PBE+D3(BJ) predicts that HfZr2S5Se (space group P3m1) (+6.75% shear strain between [1-100] and [11-20]) has a strain energy per atom of 17.31 meV per atom and a shear component of the stress tensor of 3.673 GPa.
GGA-PBEsol predicts that C₂PtSi₂Sn (space group Imm2) has an atomic volume of 14 Å³/atom.
r²SCAN gives HfZrN2 (space group C2) an E_f of -2.0 eV/atom.
GLLB-SC predicts that ordered AlP₀.₇₅As₀.₂₅ (space group Amm2) (biaxial ε∥ = +1%, (001) plane) (remark: doubtful) has an electron effective mass of 0.32 m_e.
PBE+D3(BJ) gives WMoS4 (space group P-6m2) (+1.5% biaxial strain in the (0001) plane) a strain energy per atom of 6.650 meV per atom and a mean biaxial stress (tension positive) of 4.169 GPa.
PBE+D3(BJ) gives BrCsI₅PbRb (space group Imm2) (remark: doubtful) a density of states within about 0.2 eV of the Fermi energy of 0.340 states/eV per atom.
GGA-PBE gives ordered PtGe₀.₅Si₀.₅ (space group Pmn2₁) (uniaxial [010] strain of -1.5%) a density of states within about 0.2 eV of the Fermi energy of 0.229 states/eV per atom.
HSE predicts that Mn2SSe (space group C2/m) (+0.8% uniaxial strain along [001]) has a magnetic moment of 0.0 μB per atom.